First-principles data

| Formula | Case | Functional | Remark | Result |
|---|---|---|---|---|
| CH$_{2}$CHC(ads) → CHCHC(ads) + H(ads) on NiSi(010) (Ni/Si termination, b < a < c) | - | harmonic transition-state theory on optB88-vdW//rev-vdW-DF2 | the same calculation in rev-vdW-DF2 missed its lab check on barriers | base-10 logarithm of the forward reaction rate constant in s⁻¹ at 200 °C -0.1; base-10 logarithm of the forward reaction rate constant in s⁻¹ at 300 °C 2.2; base-10 logarithm of the forward reaction rate constant in s⁻¹ at 400 °C 3.9; common logarithm of the rate constant of the back reaction in s⁻¹ per site, at 300 °C and unit coverages 2.9 |
| surface reaction HfNF_ads → HfF_ads + N_ads on HfN(100) terminated by both Hf and N atoms | - | harmonic transition-state theory on r²SCAN+rVV10//rev-vdW-DF2 | the same calculation in rev-vdW-DF2 missed its lab check on barriers; the saddle has no imaginary mode on a rigid slab; the program warned about an electronic state | base-10 logarithm of the forward reaction rate constant in s⁻¹ at 200 °C -22.5; base-10 logarithm of the forward reaction rate constant in s⁻¹ at 300 °C -16.2; base-10 logarithm of the forward reaction rate constant in s⁻¹ at 400 °C -11.8 |
| SiCl$_{3}$CH$_{3}$* → CH$_{3}$* + SiCl$_{3}$* step on the Ni-terminated (100) facet of δ-Ni$_{2}$Si, indexed with b < a < c | - | harmonic transition-state theory on rev-vdW-DF2 | this method missed its lab check on barriers | base-10 logarithm of the forward reaction rate constant in s⁻¹ at 200 °C 4.1; base-10 logarithm of the forward reaction rate constant in s⁻¹ at 300 °C 5.5; base-10 logarithm of the forward reaction rate constant in s⁻¹ at 400 °C 6.5; common logarithm of the rate constant of the back reaction in s⁻¹ per site, at 300 °C and unit coverages 3.4; log10 γ at 300 °C, γ = reaction probability per gas-surface collision -2.4 |
| bond scission of adsorbed CHCH(O)CHC that gives CCHCH(C)O* and H* on ruthenium (0001) | - | harmonic transition-state theory on optB88-vdW//rev-vdW-DF2 | the same calculation in rev-vdW-DF2 missed its lab check on barriers | base-10 logarithm of the forward reaction rate constant in s⁻¹ at 200 °C 10.0; base-10 logarithm of the forward reaction rate constant in s⁻¹ at 300 °C 10.6; base-10 logarithm of the forward reaction rate constant in s⁻¹ at 400 °C 11.0; common logarithm of the rate constant of the back reaction in s⁻¹ per site, at 300 °C and unit coverages 8.0 |
| loss of one N atom from adsorbed CH$_{3}$N to the surface, forming CH$_{3}$* and N*, on Al-terminated CuAl$_{2}$(001) (θ phase) | - | harmonic transition-state theory on RPBE//rev-vdW-DF2 | - | base-10 logarithm of the forward reaction rate constant in s⁻¹ at 200 °C -4.3; base-10 logarithm of the forward reaction rate constant in s⁻¹ at 300 °C -1.1; base-10 logarithm of the forward reaction rate constant in s⁻¹ at 400 °C 1.1; common logarithm of the rate constant of the back reaction in s⁻¹ per site, at 300 °C and unit coverages -4.4 |
| the reaction Rh(cyclo[CCHCHCHCH])(CO)2* → Rh(CO)2* + cyclo[CCHCHCHCH]* on Al/Rh-terminated RhAl(110) | - | harmonic transition-state theory on r²SCAN+rVV10//rev-vdW-DF2 | the same calculation in rev-vdW-DF2 missed its lab check on barriers; the barrier may be too low, as DFT didn't follow the whole path | base-10 logarithm of the forward reaction rate constant in s⁻¹ at 200 °C -1.4; base-10 logarithm of the forward reaction rate constant in s⁻¹ at 300 °C 1.3; base-10 logarithm of the forward reaction rate constant in s⁻¹ at 400 °C 3.2; common logarithm of the rate constant of the back reaction in s⁻¹ per site, at 300 °C and unit coverages 3.4 |
| the reaction cyclo[CCH(O)CHCCHCH]* → CHCCHCHCCHO* on W(110) | - | harmonic transition-state theory on RPBE//rev-vdW-DF2 | - | base-10 logarithm of the forward reaction rate constant in s⁻¹ at 200 °C 10.8; base-10 logarithm of the forward reaction rate constant in s⁻¹ at 300 °C 11.3; base-10 logarithm of the forward reaction rate constant in s⁻¹ at 400 °C 11.7; 300 °C reverse rate constant, log10(k/s⁻¹) -4.9 |
| decomposition of chemisorbed or physisorbed CH$_{3}$C(CH$_{2}$)NCCHN to surface-bound CH$_{3}$C(CH)NCCHN and H on Co/Si-terminated CoSi(100) | - | harmonic transition-state theory on r²SCAN+rVV10//rev-vdW-DF2 | the same calculation in rev-vdW-DF2 missed its lab check on barriers; the slab's lower magnetic state isn't used | base-10 logarithm of the forward reaction rate constant in s⁻¹ at 200 °C 6.9; base-10 logarithm of the forward reaction rate constant in s⁻¹ at 300 °C 8.2; base-10 logarithm of the forward reaction rate constant in s⁻¹ at 400 °C 9.1; common logarithm of the rate constant of the back reaction in s⁻¹ per site, at 300 °C and unit coverages 11.8 |
| step HCOOH* + O* → HCOO* + OH* on Mo(110) with a preadsorbed O coverage of 10.7 nm⁻² | cell cross-section 1.12 nm^2 | harmonic transition-state theory on r²SCAN+rVV10//rev-vdW-DF2 | the same calculation in rev-vdW-DF2 missed its lab check on clean surfaces' barriers; the layer rearranges into a lower form than its reference; the layer has a lower arrangement that the search missed | log10 of the site-normalized forward rate constant in s⁻¹ at unit coverages, 200 °C 10.7; log10 of the site-normalized forward rate constant in s⁻¹ at unit coverages, 300 °C 11.1; log10 of the site-normalized forward rate constant in s⁻¹ at unit coverages, 400 °C 11.5 |
| the reaction NH3* + I* → NH2* + HI* on Si-terminated TaSi2(10-12) | - | harmonic transition-state theory on RPBE//rev-vdW-DF2 | the surface itself rearranges | log10 of the site-normalized forward rate constant in s⁻¹ at unit coverages, 200 °C -0.5; log10 of the site-normalized forward rate constant in s⁻¹ at unit coverages, 300 °C 1.8; log10 of the site-normalized forward rate constant in s⁻¹ at unit coverages, 400 °C 3.5 |
| the reaction SiH2Br* → SiHBr* + H* on Si-terminated ZrSi2(021) (axes c < a < b) | - | harmonic transition-state theory on rev-vdW-DF2 | this method missed its lab check on barriers | base-10 logarithm of the forward reaction rate constant in s⁻¹ at 200 °C 8.3; base-10 logarithm of the forward reaction rate constant in s⁻¹ at 300 °C 9.1; base-10 logarithm of the forward reaction rate constant in s⁻¹ at 400 °C 9.6; common logarithm of the rate constant of the back reaction in s⁻¹ per site, at 300 °C and unit coverages 5.9 |
| decomposition of chemisorbed or physisorbed H$_{2}$O to surface-bound OH and H on Al/Ir-terminated IrAl(110) | - | harmonic transition-state theory on optB88-vdW//rev-vdW-DF2 | the same calculation in rev-vdW-DF2 missed its lab check on barriers | base-10 logarithm of the forward reaction rate constant in s⁻¹ at 200 °C 8.8; base-10 logarithm of the forward reaction rate constant in s⁻¹ at 300 °C 9.4; base-10 logarithm of the forward reaction rate constant in s⁻¹ at 400 °C 9.8; common logarithm of the rate constant of the back reaction in s⁻¹ per site, at 300 °C and unit coverages 3.4; log10 γ at 300 °C, γ = reaction probability per gas-surface collision -0.9 |
| surface reaction CHCHCHCCHO(ads) + O(ads) → CHCHCHCCO(ads) + OH(ads) on Cu(111) | - | harmonic transition-state theory on optB88-vdW//rev-vdW-DF2 | the same calculation in rev-vdW-DF2 missed its lab check on barriers | log10 of the site-normalized forward rate constant in s⁻¹ at unit coverages, 200 °C -0.1; log10 of the site-normalized forward rate constant in s⁻¹ at unit coverages, 300 °C 2.3; log10 of the site-normalized forward rate constant in s⁻¹ at unit coverages, 400 °C 4.0; common logarithm of the rate constant of the back reaction in s⁻¹ per site, at 300 °C and unit coverages 0.8 |
| surface decomposition of CNH$_{2}$* to CNH* + H* on the Si termination of tetragonal-phase WSi$_{2}$(112) | - | harmonic transition-state theory on rev-vdW-DF2 | this method missed its lab check on barriers; the surface itself rearranges | base-10 logarithm of the forward reaction rate constant in s⁻¹ at 200 °C 3.7; base-10 logarithm of the forward reaction rate constant in s⁻¹ at 300 °C 5.3; base-10 logarithm of the forward reaction rate constant in s⁻¹ at 400 °C 6.5; common logarithm of the rate constant of the back reaction in s⁻¹ per site, at 300 °C and unit coverages 3.0 |
| the reaction SiIOH* → OH* + SiI* on Si-terminated tetragonal MoSi2(112) | - | harmonic transition-state theory on optB88-vdW//rev-vdW-DF2 | the same calculation in rev-vdW-DF2 missed its lab check on barriers; no saddle, as the path falls straight to the products; further bonds break past the saddle | base-10 logarithm of the forward reaction rate constant in s⁻¹ at 200 °C 10.7; base-10 logarithm of the forward reaction rate constant in s⁻¹ at 300 °C 11.0; base-10 logarithm of the forward reaction rate constant in s⁻¹ at 400 °C 11.3 |
| direct dissociation of CH* to adsorbed C and adsorbed H over Ir(211) | - | harmonic transition-state theory on optB88-vdW//rev-vdW-DF2 | the same calculation in rev-vdW-DF2 missed its lab check on barriers | base-10 logarithm of the forward reaction rate constant in s⁻¹ at 200 °C 3.9; base-10 logarithm of the forward reaction rate constant in s⁻¹ at 300 °C 5.5; base-10 logarithm of the forward reaction rate constant in s⁻¹ at 400 °C 6.7; common logarithm of the rate constant of the back reaction in s⁻¹ per site, at 300 °C and unit coverages 5.5 |
| Cl elimination from adsorbed cyclo[CH(SiCl$_{3}$)CHCHCHCH] to adsorbed cyclo[CH(SiCl$_{2}$)CHCHCHCH] plus adsorbed Cl on the Si-terminated CoSi$_{2}$(111) surface | - | harmonic transition-state theory on r²SCAN+rVV10//rev-vdW-DF2 | the same calculation in rev-vdW-DF2 missed its lab check on barriers | base-10 logarithm of the forward reaction rate constant in s⁻¹ at 200 °C -0.4; base-10 logarithm of the forward reaction rate constant in s⁻¹ at 300 °C 1.9; base-10 logarithm of the forward reaction rate constant in s⁻¹ at 400 °C 3.6; common logarithm of the rate constant of the back reaction in s⁻¹ per site, at 300 °C and unit coverages -5.7; log10 γ at 300 °C, γ = reaction probability per gas-surface collision -8.8 |
| the reaction CH3O* → CH3* + O* on Si-terminated IrSi(011) (axes b < a < c) | - | harmonic transition-state theory on rev-vdW-DF2 | this method missed its lab check on barriers | base-10 logarithm of the forward reaction rate constant in s⁻¹ at 200 °C -10.5; base-10 logarithm of the forward reaction rate constant in s⁻¹ at 300 °C -6.6; base-10 logarithm of the forward reaction rate constant in s⁻¹ at 400 °C -3.8; common logarithm of the rate constant of the back reaction in s⁻¹ per site, at 300 °C and unit coverages -5.6 |
| reaction Ti(N(CH3)2)N* → Ti(N(CH3)2)* + N* on N/Ti-terminated TiN(100) | - | harmonic transition-state theory on RPBE//rev-vdW-DF2 | - | base-10 logarithm of the forward reaction rate constant in s⁻¹ at 200 °C -21.6; base-10 logarithm of the forward reaction rate constant in s⁻¹ at 300 °C -15.4; base-10 logarithm of the forward reaction rate constant in s⁻¹ at 400 °C -11.1; common logarithm of the rate constant of the back reaction in s⁻¹ per site, at 300 °C and unit coverages 11.2 |
| reaction SiH$_{3}$SiH$_{2}$* → SiH$_{3}$* + SiH$_{2}$* on Ru/Si-terminated CsCl-type RuSi(110) | - | harmonic transition-state theory on RPBE//rev-vdW-DF2 | a bond is so stretched that an adsorbate may be little more than its pieces | base-10 logarithm of the forward reaction rate constant in s⁻¹ at 200 °C 4.2; base-10 logarithm of the forward reaction rate constant in s⁻¹ at 300 °C 5.9; base-10 logarithm of the forward reaction rate constant in s⁻¹ at 400 °C 7.0 |
| reaction hfac* → CHC(CF3)O* + CF3CO* on Rh(211) | hfac: hexafluoroacetylacetonate | harmonic transition-state theory on rev-vdW-DF2 | this method missed its lab check on barriers | base-10 logarithm of the forward reaction rate constant in s⁻¹ at 200 °C 5.5; base-10 logarithm of the forward reaction rate constant in s⁻¹ at 300 °C 7.0; base-10 logarithm of the forward reaction rate constant in s⁻¹ at 400 °C 8.0; common logarithm of the rate constant of the back reaction in s⁻¹ per site, at 300 °C and unit coverages 5.8 |
| bond scission of adsorbed CH$_{3}$NC(CH$_{3}$)NCH that gives CH$_{3}$NC(CH$_{3}$)NC* and H* on nickel (111) | - | harmonic transition-state theory on RPBE//rev-vdW-DF2 | - | base-10 logarithm of the forward reaction rate constant in s⁻¹ at 200 °C 11.1; base-10 logarithm of the forward reaction rate constant in s⁻¹ at 300 °C 11.5; base-10 logarithm of the forward reaction rate constant in s⁻¹ at 400 °C 11.7; common logarithm of the rate constant of the back reaction in s⁻¹ per site, at 300 °C and unit coverages 6.0 |
| the reaction SiH2F2* → SiH2F* + F* on Si-terminated Mo3Si(110) | - | harmonic transition-state theory on RPBE//rev-vdW-DF2 | - | base-10 logarithm of the forward reaction rate constant in s⁻¹ at 200 °C 5.2; base-10 logarithm of the forward reaction rate constant in s⁻¹ at 300 °C 6.5; base-10 logarithm of the forward reaction rate constant in s⁻¹ at 400 °C 7.5; common logarithm of the rate constant of the back reaction in s⁻¹ per site, at 300 °C and unit coverages 9.4; log10 γ at 300 °C, γ = reaction probability per gas-surface collision -3.3 |
| SiCl$_{2}$N(CH$_{3}$)$_{2}$* → SiClN(CH$_{3}$)$_{2}$* + Cl* on the Si-terminated NiSi$_{2}$(111) surface | - | harmonic transition-state theory on RPBE//rev-vdW-DF2 | - | base-10 logarithm of the forward reaction rate constant in s⁻¹ at 200 °C 1.8; base-10 logarithm of the forward reaction rate constant in s⁻¹ at 300 °C 3.4; base-10 logarithm of the forward reaction rate constant in s⁻¹ at 400 °C 4.6; common logarithm of the rate constant of the back reaction in s⁻¹ per site, at 300 °C and unit coverages 3.4 |
| reaction Ta(N(CH3)2)5(NH)* → Ta(N(CH3)2)5* + NH* on N-terminated ε-TaN(10-11) | - | harmonic transition-state theory on r²SCAN+rVV10//rev-vdW-DF2 | the same calculation in rev-vdW-DF2 missed its lab check on barriers | base-10 logarithm of the forward reaction rate constant in s⁻¹ at 200 °C 8.1; base-10 logarithm of the forward reaction rate constant in s⁻¹ at 300 °C 8.9; base-10 logarithm of the forward reaction rate constant in s⁻¹ at 400 °C 9.5; common logarithm of the rate constant of the back reaction in s⁻¹ per site, at 300 °C and unit coverages 2.1 |
| splitting of surface-bound SiFI$_{2}$ into surface-bound SiFI and one iodine adatom on the silicon/titanium-terminated (131) face of C54 TiSi$_{2}$ (a-axis shortest, c-axis longest) | - | harmonic transition-state theory on rev-vdW-DF2 | this method missed its lab check on barriers; the barrier may be far too high, as the path may not begin at the reactant's lowest pose | base-10 logarithm of the forward reaction rate constant in s⁻¹ at 200 °C 8.9; base-10 logarithm of the forward reaction rate constant in s⁻¹ at 300 °C 9.5; base-10 logarithm of the forward reaction rate constant in s⁻¹ at 400 °C 9.9; common logarithm of the rate constant of the back reaction in s⁻¹ per site, at 300 °C and unit coverages 3.8 |
| decomposition of chemisorbed or physisorbed AlH(CH$_{3}$)$_{2}$Cl to surface-bound AlH(CH$_{3}$)$_{2}$ and Cl on Al/Co-terminated CoAl(110) | - | harmonic transition-state theory on rev-vdW-DF2 | this method missed its lab check on barriers; no saddle, as the path falls straight to the products; further bonds break past the saddle | base-10 logarithm of the forward reaction rate constant in s⁻¹ at 200 °C 13.0; base-10 logarithm of the forward reaction rate constant in s⁻¹ at 300 °C 13.0; base-10 logarithm of the forward reaction rate constant in s⁻¹ at 400 °C 12.9; common logarithm of the rate constant of the back reaction in s⁻¹ per site, at 300 °C and unit coverages 8.2 |
| AlHCl$_{2}$* → AlHCl* + Cl* on the Al-terminated Al$_{3}$Ta(110) surface | - | harmonic transition-state theory on optB88-vdW//rev-vdW-DF2 | the same calculation in rev-vdW-DF2 missed its lab check on barriers | base-10 logarithm of the forward reaction rate constant in s⁻¹ at 200 °C 7.1; base-10 logarithm of the forward reaction rate constant in s⁻¹ at 300 °C 8.1; base-10 logarithm of the forward reaction rate constant in s⁻¹ at 400 °C 8.8; common logarithm of the rate constant of the back reaction in s⁻¹ per site, at 300 °C and unit coverages 12.6; log10 γ at 300 °C, γ = reaction probability per gas-surface collision 0.0 |
| C$_{2}$H$_{2}$* → CHC* + H* on the Si-terminated Mo$_{5}$Si$_{3}$(110) surface | - | harmonic transition-state theory on RPBE//rev-vdW-DF2 | - | base-10 logarithm of the forward reaction rate constant in s⁻¹ at 200 °C -3.1; base-10 logarithm of the forward reaction rate constant in s⁻¹ at 300 °C -0.2; base-10 logarithm of the forward reaction rate constant in s⁻¹ at 400 °C 1.9; common logarithm of the rate constant of the back reaction in s⁻¹ per site, at 300 °C and unit coverages 2.8; log10 γ at 300 °C, γ = reaction probability per gas-surface collision -0.3 |
| SiBr$_{2}$N(CH$_{3}$)$_{2}$* → SiBrN(CH$_{3}$)$_{2}$* + Br* on the Si-terminated NbSi$_{2}$(10$\bar{1}$2) surface | - | harmonic transition-state theory on rev-vdW-DF2 | this method missed its lab check on barriers | base-10 logarithm of the forward reaction rate constant in s⁻¹ at 200 °C 9.7; base-10 logarithm of the forward reaction rate constant in s⁻¹ at 300 °C 10.2; base-10 logarithm of the forward reaction rate constant in s⁻¹ at 400 °C 10.6; common logarithm of the rate constant of the back reaction in s⁻¹ per site, at 300 °C and unit coverages 5.2 |
| the reaction Al(CH3CH(CH2)CH3)3* → Al(CH3CH(CH2)CH3)2* + CH3CH(CH2)CH3* on Al/Ni-terminated NiAl(110) | - | harmonic transition-state theory on rev-vdW-DF2 | this method missed its lab check on barriers | base-10 logarithm of the forward reaction rate constant in s⁻¹ at 200 °C 11.7; base-10 logarithm of the forward reaction rate constant in s⁻¹ at 300 °C 11.8; base-10 logarithm of the forward reaction rate constant in s⁻¹ at 400 °C 11.9; common logarithm of the rate constant of the back reaction in s⁻¹ per site, at 300 °C and unit coverages 8.0; log10 γ at 300 °C, γ = reaction probability per gas-surface collision 0.0 |